Formula & Symmetry & System & Functional & Remark & Result \\
\hline
reaction MoF5* + SiCl3* → MoF4* + SiCl3F* on Si-terminated hexagonal MoSi2(10-11) & - & - & r2SCAN+rVV10//rev-vdW-DF2 & this method puts whole depositions too far uphill; the surface itself rearranges & ΔE$_r$ (each adsorbed species calculated separately) -0.15 eV \\
tetragonal-phase (P4mm) BaTiO$_3$(001) with SrO-terminated SrRuO$_3$(001) top and bottom contacts shorted together & - & 13 cation planes thick, ending in TiO2, cubic perovskite SrRuO3 strained to fit the film, abrupt single-domain model, at the interface that the polarization points toward & r2SCAN+rVV10 & not checked against measurements & number of contacts from film Ti to electrode Sr, normalized by interface area 25.4 per nm²; minimum distance between Ti in the film and Sr in the electrode 3.39 Å; ⟨d⟩ of Ti(film)–Sr(electrode) contacts 3.39 Å; number of contacts from film Ba to electrode Sr, normalized by interface area 6.4 per nm²; minimum distance between Ba in the film and Sr in the electrode 3.94 Å; ⟨d⟩ of Ba(film)–Sr(electrode) contacts 3.94 Å \\
In-Ga-Zn oxide (amorphous, 10:1:1 metal atomic ratio) & - & O atom (bonded to 4 In at 2.11 to 2.32 Å), defect-free, melt-quenched sample 1 & HSE06 on r2SCAN geometries & such values missed their lab check; a learned potential made the glass & ¹⁷O quadrupolar coupling constant C_Q 1.99 MHz \\
wurtzite-type GaN with calcium substituted on 16.7% and zirconium on 16.7% of the cation sites & - & zero pressure, one Ga$_{32}$Ca$_8$Zr$_8$N$_{48}$ SQS & HSE06 on r2SCAN+rVV10 geometries & this method missed its lab check & calculated energy gap (counting any defect levels) 2.49 eV \\
1H-NbS$_2$ monolayer, free-standing, with one top-side S point vacancy and one W atom & - & - & RPBE on rev-vdW-DF2 geometries & not checked against measurements; a trap on the path costs more to leave; from below, a trap on the path costs more to leave & top-to-bottom penetration barrier (E$_b$) from the as-landed adsorbed state 1.01 eV; penetration barrier from below, relative to the landing site 1.08 eV \\
CH$_3$CHCH(ads) → CH$_2$CHCH(ads) + H(ads) on Si-terminated RhSi(011) (MnP type, axes b < a < c) & - & - & harmonic transition-state theory on optB88-vdW//rev-vdW-DF2 & the same calculation in rev-vdW-DF2 missed its lab check on barriers & log10 of the forward rate coefficient in s⁻¹ at 200 °C 3.2; log10 of the forward rate coefficient in s⁻¹ at 300 °C 4.7; log10 of the forward rate coefficient in s⁻¹ at 400 °C 5.8; log10(k$_{rev}$/s⁻¹) at 300 °C, per site at unit coverages 5.0 \\
Ru(CO)2 adsorbed on Ru(10-15) & - & - & r2SCAN+rVV10//rev-vdW-DF2 & the same calculation in rev-vdW-DF2 missed its lab check & energy of formation from Ru(s), CH$_4$(g), H$_2$O(g) and H$_2$(g) 2.16 eV \\
θ-copper dialuminide & I4/mcm & aluminum-site tin & r²SCAN & not checked against measurements & relaxation volume 8.9 Å^3; biaxial strain coefficient of the formation energy, (001) plane, tensile strain positive -56 meV/%; strain coefficient of the formation energy for uniaxial stress along [100], tension positive -18 meV/% \\
ZB AlN containing 8.33% calcium and 8.33% germanium (cation basis) & - & zero pressure, one Al$_{40}$Ca$_4$Ge$_4$N$_{48}$ SQS & PBEsol & not checked against measurements & ΔE relative to wurtzite 30.3 meV per formula unit \\
2H-MoS$_2$ (P63/mmc) containing 2.3×10²¹ cm⁻³ substitutional Re_Mo defects (12.5% of Mo sites) & - & bulk layered host at its undoped r2SCAN+rVV10 lattice constants, regularly spaced neutral dopants, without spin-orbit effects & LAK on r2SCAN+rVV10 geometries & not checked against measurements & electron–dopant scattering potential (rms matrix element × cell volume) for states 1.14 Å⁻¹ apart and 0.02 eV from the band edge 18 eV Å³ \\
porous organosilica glass (SiCOH) with Me/Si = 2/3 (simulation cell: Si$_{27}$C$_{18}$O$_{45}$H$_{54}$) & - & reaction Si-O + H2 → Si-H + H-O of one molecule with one Si-O bond, local geometry of one site picked for low-energy transition and final states: 1.64 Å bond from the attacked Si (3 O and 1 C ligands) to the leaving O (bound to 2 Si, 128° apart) & rev-vdW-DF2 on r2SCAN+rVV10 geometries & not checked against measurements; the glass is a bond-switching model & relative energy ΔE of the reactant complex (free gas + empty glass = 0) 0.10 eV \\
bare NiSi(010), in the setting Pnma, whose b is the shortest axis & - & inhibitor layer of butanethiol (bound by BuSH → C4H9S* + H*), 1.13 nm² cell & rev-vdW-DF2//r2SCAN+rVV10 & r2SCAN+rVV10 missed its lab check on layers' densities and losses; the slab has a lower form & θ$_{sat}$, until sites run out or further molecules gain over 1.6 eV less than the first 4.4 molecules per nm² \\
the reaction CH3Br* → CH3* + Br* on N/Ti-terminated TiN(100) & - & - & RPBE//rev-vdW-DF2 & the reactant is unbound in this method, so this means little & energy barrier for the surface reaction from the adsorbed initial state 0.37 eV \\
a single Nb adatom on two layers of pseudomorphic Nb on W(110) & - & - & transition-state theory on RPBE with r2SCAN+rVV10's prefactor & not checked against measurements; functionals disagree on its spin; the added element's arrangement is assumed & single-path hopping rate in the most favorable direction at 25 °C 2.2e+09 s⁻¹; single-path hopping rate in the most favorable direction at 100 °C 8.3e+09 s⁻¹; single-path hopping rate in the most favorable direction at 250 °C 3.8e+10 s⁻¹ \\
one added water molecule (whole or as two hydroxyls) in amorphous InGaZnO4 of low density (5.53 g/cm³) & - & at a site beside a void where it rests at charge 0 as two hydroxyls, with O bonded to Zn at 1.96 Å, In at 2.22 Å, and O bonded to In at 2.23 Å, In at 2.23 Å, In at 2.57 Å, Fermi level at the conduction band minimum, against water vapour & HISS & a learned potential made the glass; not checked against measurements, and a related check on crystals missed; without dispersion; one site in one model; includes a lasting rearrangement of the glass & energy required to form the defect in charge state 0 -1.57 eV \\
elementary step *MoO → *Mo + *O on Mo(110) & - & - & RPBE//rev-vdW-DF2 & - & energy barrier for the surface reaction from the adsorbed initial state 0.13 eV \\
TaSi$_2$ film grown by thermal ALD from successive Ta(CH$_3$O)$_5$, SiH$_4$ and H$_2$ exposures, in that order, on Si-terminated TaSi$_2$(10$\bar{1}$2) & - & doses: 10 Pa for 2 s then 100 Pa for 10 s then 100 Pa for 10 s, with 5 s purges & a mean-field microkinetic model on rev-vdW-DF2 (worse than guessing on published processes) & this model missed its lab check; growth from the precursor alone may be false; the model has no sink for the precursor's carbon, so any that stays limits growth; saturation is unsure, as dense layers rebuild the surface; no growth of TaSi2, with solid SiC favoured; that may be false, as this functional puts deposition too far uphill & net Si atom uptake per ALD cycle at 100 °C 0.00 atoms/nm²; net Ta atom uptake per ALD cycle at 100 °C 0.00 atoms/nm²; net Si atom uptake per ALD cycle at 200 °C 0.00 atoms/nm²; net Ta atom uptake per ALD cycle at 200 °C 0.00 atoms/nm² \\
fluorinated beta-Ga$_2$O$_3$(010), 11.6 F/nm² & - & ligand transfer F* + AlCl(CH3)2 → CH3* + AlFCl(CH3), which hands CH3 to a top Ga atom (originally bonded to 3 F and 2 O; already with 1 CH3 in place of as many F), surface area of 1.37 nm² per cell & transition-state theory on RPBE//r2SCAN+rVV10 & r2SCAN+rVV10 missed its lab check on barriers; a higher saddle may lie on the way; a lower path may exist; the barrier may be largely the molecule's release from another site; the surface is metastable, as it has a lower form & common logarithm of the reaction frequency per free site in s⁻¹ at 350 °C, gas supplied at 1 Torr -11.8; log10 of the rate constant (s⁻¹) from the adsorbed state at 150 °C -4.6; log10 of the rate constant (s⁻¹) from the adsorbed state at 250 °C -1.4; log10 of the rate constant (s⁻¹) from the adsorbed state at 350 °C 0.7 \\
amorphous In-Zn oxide (In:Zn = 2:1) & - & O atom (bonded to 2 In and 2 Zn; 3.07 Å from the defect) at an O vacancy (charge 0; the missing O was bonded to 2 In and 2 Zn; nearest metals In at 1.7 Å, Zn at 2.2 Å, In at 2.4 Å, Zn at 2.6 Å and Zn at 3.3 Å) & r²SCAN & such values missed their lab check; a learned potential made the glass; the sign means little, as η is near 1 & ¹⁷O quadrupolar coupling constant C_Q 0.87 MHz; η (EFG) 0.99 \\
gaseous SiHFBrI & - & name: bromofluoroiodosilane & ωB97X-D3(BJ) & - & θ_Br-Si-I 111 °; θ_F-Si-H 109 °; θ_F-Si-I 109 °; θ_H-Si-I 111 ° \\
α-aluminum(III) oxide & - & oxygen-site nitrogen, charge state +5, off-site N (interstitial–vacancy-like), free-carrier scattering neglected, defect concentration 1×10²⁰ cm⁻³, directionally averaged & PBEsol (partly with r2SCAN force constants) + T-matrix and Boltzmann transport & the same calculation in r2SCAN missed its lab check on dopants that give free carriers; the defect's scattering is probably a little low & lattice thermal conductivity κ$_L$ at 300 K including only the force-constant perturbation of the defect 23.4 W/m·K \\
single Rh adatom on a pseudomorphic Cu bilayer on Rh(111) & - & - & transition-state theory on PBEsol & not checked against measurements; the added element's arrangement is assumed; the prefactor is assumed, and may be tenfold off & exchange frequency per pathway with a surface atom at 25 °C 2.7e+08 s⁻¹; exchange frequency per pathway with a surface atom at 100 °C 2.5e+09 s⁻¹; exchange frequency per pathway with a surface atom at 250 °C 3.6e+10 s⁻¹; exchange frequency per pathway with a surface atom at 400 °C 1.6e+11 s⁻¹ \\
NH$_2$NH* on F-precovered Ir(111), 11.6 F nm⁻² & - & in-plane cell area 1.03 nm² & rev-vdW-DF2 & this method missed its lab check on clean surfaces & ΔE$_{form}$ (ref. NH$_3$(g) and H$_2$(g)) -1.26 eV; change in adsorption energy relative to the clean surface (positive = weaker binding) -1.61 eV \\
H-covered Si(001)-2×1, with one Ge atom just under the site & - & reaction Ge2H6(g) + H* → GeH3* + GeH4(g) (exchange with a surface group; the molecule's Ge atom gives one of its own H atoms to the leaving group, and takes the surface's) at a surface Si atom, 2.36 nm² cell & RPBE//r2SCAN+rVV10 & not checked against measurements & reactant adsorption energy (negative if bound) 0.38 eV; reaction energy ΔE, separated reactants → separated products 0.03 eV; reaction energy ΔE, separated reactants → adsorbed products (before desorption) 0.12 eV; ΔE$_{des}$ of the gaseous product -0.09 eV \\
Li single atom on free-standing 1H-phase MoS$_2$ monolayer with one Re dopant occupying one Mo site & - & at the saddle point for penetration through the sheet & r2SCAN+rVV10 & - & out-of-plane distance from the centre plane of the sheet 0.00 Å; electrons lost by Li according to Bader charge analysis 0.80 e; Hirshfeld magnetic moment of Li 0.00 μ_B; total magnetization 0 μ_B; closest Li–Re distance 2.17 Å; closest Li–Mo distance 2.17 Å \\
gaseous Ta(SiH3)Cl4 & - & name: tetrachloro(silyl)tantalum & ωB97M-V//ωB97X-D3(BJ) & - & energy of the optimised, rearranged cation relative to the vertically ionised molecule -1.74 eV; negative-ion energy change on relaxing from the neutral's geometry -0.47 eV \\
hydrogenated amorphous silicon carbonitride (a-SiCN:H, 39 at.% H, Si$_{36}$N$_{22}$C$_{28}$H$_{54}$ cell) & - & reaction Si-N + H2O → Si-OH + H-N of one molecule with one Si-N bond, for one representative 1.72 Å Si–N bond, attacked Si coordinated by 4 N, leaving N by 3 Si, at 120° and 127° to the breaking bond & r2SCAN on r2SCAN+rVV10 geometries & barely checked against measurements; the glass is a bond-switching model; other bonds change too; probably about 0.2 eV too low, to judge by coupled cluster on molecules; the attacked bond doesn't fully break & E(TS) − E(free molecule) − E(empty glass) 1.64 eV; activation energy relative to the molecule's lowest-energy state next to the bond 1.86 eV \\
Si(100)-(2×1) passivated with one H per dimer atom, in which 1.7 H/nm² have been swapped for I & - & surface area of 1.18 nm² per cell & HSE06//r2SCAN+rVV10 & r2SCAN+rVV10 missed its lab check on level shifts & E$_{HOMO}$ of the slab's top half (vs. vacuum level) -5.83 eV; vacuum-referenced CBM projected on the upper half of the slab -3.98 eV \\
gaseous IrF6 & - & name: iridium hexafluoride & ωB97M-V//ωB97X-D3(BJ) & not checked against measurements; far from the other functionals & adiabatic ionisation energy 13.52 eV \\
heavily doped Ge (Fd-3m) with As substituting for 0.781% of the host atoms (3.4×10²⁰ cm⁻³) & - & periodically repeated neutral dopants, lattice constants fixed at the undoped r2SCAN values, no SOC, L-point conduction band edge & LAK on r2SCAN geometries & the same calculation in HSE06 missed its lab check; the Fermi level is uncertain; the sampled k-points may miss some valleys & Fermi level position with respect to the valence band edge (E$_F$ − E$_v$) 1.003 eV; absorption-edge blueshift 0.238 eV \\
pseudomorphic Zn/Nb(110) & - & - & r2SCAN+rVV10 & this method missed its lab check on wetting & energy per atom to add ML 1, referenced to strain-free bulk metal (negative if wetting) -0.48 eV; energy cost per atom of growing monolayer 2 from strain-free bulk metal 0.06 eV; energy cost per atom of growing monolayer 3 from strain-free bulk metal 0.07 eV; formation energy of the first monolayer per unit area, from the bulk metal and the bare substrate -1.01 J/m²; adsorption energy per atom of the first monolayer, free-atom reference (positive = exothermic) 2.17 eV; energy change per atom on swapping the first monolayer with the substrate's outermost layer 0.88 eV \\
4H-carborundum & P6$_3$mc & silicon-site ruthenium, ground-state configuration in each charge state & HSE06 & not checked against measurements & ε(0/−) − E$_v$ 2.69 eV; rate of change with pressure of E$_T$ − E$_V$ for the (0/-1) level 6 meV/GPa; pressure coefficient of the (0/-1) transition level relative to the conduction band, as depth below the CBM -4 meV/GPa \\